Relaxed structures from a DFT study of B on Se's site in MgZn7Se8 (F-43m)

They can include metastable forms and reference structures, such as a clean host or a free molecule. Learned potentials proposed many of the starting structures, and made any amorphous part.

A periodic cell (BMg4Se31Zn28, net moment 3 μB), relaxed in DD-RSH-CAM:
64
Lattice="0 11.4043 0 -11.4043 0 0 0 0 11.4043" pbc="T T T"
Se -9.954 1.45 1.45
Se -4.277 1.422 1.426
Se -7.148 4.255 1.444
Se -1.432 4.278 1.427
Se -9.981 7.126 1.425
Se -1.456 9.947 1.448
Se -7.125 9.972 1.427
Se -4.252 7.152 1.451
Zn -0.007 2.845 2.853
Zn -5.702 2.861 2.861
Zn -8.542 5.701 2.861
Zn -2.856 5.698 2.858
Zn -5.705 8.547 2.858
Zn -0.02 8.544 2.866
Zn -8.558 11.396 2.853
Zn -2.859 11.383 2.867
Se -7.153 1.449 4.25
Se -1.435 1.422 4.282
Se -9.954 4.25 4.25
Se -4.282 4.303 4.306
Se -7.1 7.12 4.307
Se -1.487 7.155 4.282
Se -4.247 9.917 4.282
Se -9.981 9.969 4.283
Zn -8.544 2.859 5.707
Zn -2.854 2.855 5.706
Mg -0.001 5.706 5.698
Zn -8.548 8.549 5.706
Mg -5.698 11.402 5.698
Zn -0.019 11.384 5.708
Zn -5.604 5.799 5.803
Zn -2.951 8.452 5.8
Se -9.981 1.422 7.125
Se -7.099 4.304 7.119
B -4.281 7.122 7.128
Se -1.46 9.943 7.122
Se -4.252 1.45 7.154
Se -1.479 4.286 7.152
Se -9.953 7.151 7.154
Se -7.117 9.924 7.152
Zn -2.953 5.801 8.448
Zn -5.602 8.45 8.448
Zn -0.016 2.864 8.547
Zn -8.539 11.388 8.547
Zn -5.704 2.857 8.553
Zn -8.546 5.699 8.553
Zn -0.01 8.546 8.552
Zn -2.857 11.394 8.552
Se -1.459 1.451 9.945
Se -4.244 4.281 9.918
Se -1.458 7.119 9.947
Se -7.123 7.159 9.918
Se -9.952 9.945 9.945
Se -4.284 9.945 9.947
Se -7.123 1.424 9.972
Se -9.98 4.28 9.972
Zn -8.554 2.849 11.401
Zn -2.86 2.861 11.392
Mg -5.698 5.705 11.39
Zn -0.015 5.7 11.393
Zn -8.542 8.544 11.392
Zn -2.855 8.548 11.399
Zn -5.703 11.388 11.393
Mg -0.002 11.401 11.397

A periodic cell (BMg4Se31Zn28, net moment 3 μB), relaxed in HSE06:
64
Lattice="0 11.4043 0 -11.4043 0 0 0 0 11.4043" pbc="T T T"
Zn -8.555 2.848 0.001
Se -4.276 1.423 1.425
Se -1.43 4.277 1.423
Se -9.981 7.128 1.425
Se -7.127 9.972 1.423
Se -9.952 1.452 1.454
Se -7.152 4.251 1.452
Se -4.249 7.154 1.456
Se -1.458 9.945 1.454
Zn -0.005 2.846 2.853
Zn -5.702 2.861 2.862
Zn -8.542 5.701 2.862
Zn -2.856 5.697 2.858
Zn -5.706 8.547 2.858
Zn -0.021 8.544 2.868
Zn -8.557 11.398 2.853
Zn -2.859 11.382 2.868
Se -7.157 1.456 4.246
Se -9.947 4.246 4.246
Se -1.43 1.42 4.277
Se -4.281 4.303 4.305
Se -7.1 7.122 4.304
Se -1.493 7.157 4.277
Se -4.246 9.911 4.277
Se -9.982 9.973 4.277
Zn -8.543 2.861 5.708
Zn -2.854 2.854 5.702
Mg -0.004 5.704 5.7
Zn -8.549 8.55 5.703
Mg -5.699 11.4 5.7
Zn -0.02 11.383 5.709
Zn -5.598 5.805 5.807
Zn -2.957 8.447 5.806
Se -9.98 1.423 7.127
Se -7.098 4.306 7.12
B -4.282 7.121 7.13
Se -1.46 9.944 7.129
Se -4.247 1.457 7.157
Se -1.488 4.278 7.157
Se -9.946 7.156 7.157
Se -7.125 9.916 7.157
Zn -2.957 5.807 8.443
Zn -5.596 8.447 8.443
Zn -0.018 2.864 8.547
Zn -8.54 11.385 8.547
Zn -5.705 2.858 8.554
Zn -8.545 5.699 8.554
Zn -0.009 8.546 8.553
Zn -2.858 11.395 8.553
Se -1.461 1.456 9.942
Se -4.238 4.278 9.911
Se -1.459 7.125 9.948
Se -7.125 7.165 9.911
Se -9.947 9.942 9.942
Se -4.278 9.944 9.948
Se -7.127 1.424 9.973
Se -9.979 4.276 9.973
Zn -2.861 2.862 11.39
Mg -5.699 5.704 11.389
Zn -0.016 5.701 11.391
Zn -8.541 8.542 11.389
Zn -2.855 8.548 11.402
Zn -5.702 11.387 11.391
Mg -0.002 11.402 11.398

A periodic cell (BMg4Se31Zn28, charge -1, atomic moments summing to 1.2 μB), relaxed in r2SCAN with forces of up to 0.19 eV/Å left:
64
Lattice="0 11.4043 0 -11.4043 0 0 0 0 11.4043" pbc="T T T"
Zn -8.552 2.845 0.009
Se -4.28 1.43 1.42
Se -1.453 4.295 1.423
Se -9.969 7.122 1.418
Se -7.105 9.962 1.427
Se -1.467 9.95 1.428
Se -9.948 1.456 1.466
Se -7.154 4.244 1.464
Se -4.246 7.16 1.458
Zn -0.02 2.869 2.842
Zn -0.016 8.548 2.831
Zn -8.531 11.392 2.846
Zn -5.682 2.88 2.885
Zn -8.524 5.715 2.882
Zn -2.867 5.723 2.901
Zn -5.674 8.549 2.901
Zn -2.874 11.377 2.857
Se -7.141 1.449 4.246
Se -9.942 4.244 4.243
Se -1.456 7.196 4.239
Se -1.437 1.436 4.267
Se -4.315 4.34 4.342
Se -7.08 7.108 4.329
Se -4.19 9.91 4.274
Se -9.975 9.978 4.263
Zn -11.4 0.013 5.696
Zn -8.535 2.852 5.699
Zn -2.876 2.873 5.689
Mg -0.021 5.718 5.688
Zn -8.54 8.542 5.686
Mg -5.677 11.362 5.697
Zn -2.953 8.365 5.912
Zn -5.583 5.876 6.036
B -4.214 7.196 7.044
Se -9.966 1.435 7.131
Se -7.134 4.274 7.144
Se -1.412 9.993 7.096
Se -4.249 1.456 7.162
Se -1.508 4.284 7.155
Se -9.95 7.162 7.163
Se -7.124 9.886 7.164
Zn -3.046 5.868 8.372
Zn -5.592 8.266 8.363
Zn -0.04 2.868 8.535
Zn -0.029 8.568 8.539
Zn -8.526 11.369 8.539
Zn -2.862 11.363 8.538
Zn -5.712 2.844 8.571
Zn -8.574 5.681 8.569
Se -1.487 1.464 9.931
Se -4.237 4.277 9.9
Se -7.157 7.141 9.928
Se -1.468 7.127 9.932
Se -9.933 9.933 9.944
Se -4.31 9.911 9.909
Se -7.129 1.411 9.985
Se -10.002 4.263 9.988
Mg -0.001 0.009 11.382
Zn -2.879 2.874 11.385
Mg -5.697 5.697 11.395
Zn -0.036 5.717 11.387
Zn -8.528 8.533 11.396
Zn -2.873 8.553 11.375
Zn -5.68 11.363 11.378

A periodic cell (BMg4Se31Zn28, charge -1, net moment 2 μB), relaxed in DD-RSH-CAM with forces of up to 0.11 eV/Å left:
64
Lattice="0 11.4043 0 -11.4043 0 0 0 0 11.4043" pbc="T T T"
Zn -8.557 2.871 0.002
Zn -2.851 2.87 0.015
Mg -11.393 11.384 -0.001
Zn -5.705 11.365 0.005
Se -4.283 1.423 1.423
Se -9.955 1.452 1.447
Se -7.143 4.292 1.424
Se -1.435 4.307 1.444
Se -9.975 7.128 1.42
Se -4.257 7.148 1.448
Se -7.127 9.94 1.439
Se -1.45 9.92 1.43
Zn -5.702 2.884 2.837
Zn -0.001 2.865 2.848
Zn -8.563 11.377 2.843
Zn -2.853 11.371 2.835
Zn -8.516 5.732 2.886
Zn -2.852 5.736 2.906
Zn -5.709 8.514 2.903
Zn -0.046 8.511 2.886
Se -1.404 1.392 4.25
Se -7.182 1.483 4.215
Se -9.971 4.284 4.255
Se -4.268 4.264 4.297
Se -9.973 9.944 4.275
Se -4.265 9.971 4.257
Se -7.038 7.053 4.374
Se -1.56 7.234 4.353
Mg -5.721 0.045 5.663
Zn -2.827 2.817 5.678
Zn -8.569 2.872 5.703
Mg -0.051 5.74 5.693
Zn -8.509 8.519 5.696
Zn -11.398 11.373 5.707
Zn -5.436 5.697 5.997
Zn -3.137 8.552 5.978
Se -9.979 1.424 7.132
Se -7.122 4.25 7.141
Se -1.468 4.243 7.136
Se -9.954 7.147 7.149
B -4.27 7.128 7.118
Se -7.132 9.974 7.124
Se -1.437 9.99 7.139
Se -4.25 1.445 7.156
Zn -5.406 8.571 8.243
Zn -3.153 5.689 8.275
Zn -11.396 2.884 8.549
Zn -8.561 11.363 8.549
Zn -2.818 0.027 8.58
Zn -5.732 2.81 8.579
Zn -8.496 5.74 8.56
Zn -0.054 8.51 8.555
Se -7.041 7.244 9.832
Se -4.267 4.223 9.947
Se -1.527 7.049 9.882
Se -9.97 9.913 9.947
Se -7.157 1.388 10.003
Se -1.419 1.482 9.978
Se -9.963 4.313 9.973
Se -4.26 9.99 9.959
Mg -5.706 5.746 11.338
Zn -0.042 5.732 11.369
Zn -8.506 8.508 11.354
Zn -2.847 8.514 11.356

A periodic cell (BMg4Se31Zn28, charge +2, atomic moments summing to 0.6 μB), relaxed in r2SCAN:
64
Lattice="0 11.4043 0 -11.4043 0 0 0 0 11.4043" pbc="T T T"
Zn -5.802 0.069 0.044
Mg -5.737 5.71 -0.001
Zn -3.045 8.68 0.04
Mg -11.394 11.362 0.011
Zn -2.86 2.753 0.068
Zn -11.072 5.365 0.322
Se -9.956 1.445 1.445
Se -7.169 4.229 1.439
Se -1.473 4.288 1.448
Se -4.266 7.148 1.446
Se -9.959 7.152 1.436
Se -1.458 9.877 1.431
Se -7.143 9.96 1.432
Se -4.283 1.37 1.478
Zn -5.718 2.82 2.826
Zn -0.001 2.825 2.838
Zn -8.563 5.671 2.843
Zn -5.678 8.568 2.849
Zn -8.566 11.393 2.842
Zn -2.838 5.793 2.883
Zn -0.053 8.524 2.915
Zn -2.858 11.291 2.879
Se -1.444 1.409 4.208
Se -7.171 1.455 4.23
Se -9.961 4.228 4.234
Se -4.247 4.265 4.237
Se -7.152 7.144 4.249
Se -4.239 9.868 4.316
Se -9.971 9.956 4.258
Se -1.536 7.201 4.362
Zn -6.038 5.355 5.362
Zn -11.362 0.064 5.604
Zn -8.582 2.814 5.684
Zn -2.887 2.755 5.659
Mg -11.403 5.709 5.667
Zn -8.569 8.557 5.729
Mg -5.738 11.375 5.668
Zn -2.926 8.553 5.937
Se -9.925 1.365 7.121
Se -4.28 1.432 7.126
Se -1.383 4.111 7.073
Se -9.967 7.147 7.148
Se -1.405 10.171 7.097
Se -7.166 4.258 7.15
Se -7.094 9.868 7.164
B -3.473 7.953 7.935
Zn -11.364 8.692 8.365
Zn -11.332 2.753 8.538
Zn -5.749 2.76 8.516
Zn -5.472 8.566 8.48
Zn -8.531 11.294 8.549
Zn -2.824 0.124 8.581
Zn -8.512 5.799 8.56
Zn -2.676 5.118 8.738
Se -2.105 7.44 9.294
Se -9.946 4.295 9.919
Se -7.04 7.212 9.87
Se -9.97 9.878 9.949
Se -7.194 1.413 9.958
Se -1.406 1.488 9.993
Se -4.341 4.101 10.025
Se -4.307 10.172 10.002
Zn -8.569 2.829 11.396
Zn -8.489 8.527 11.354
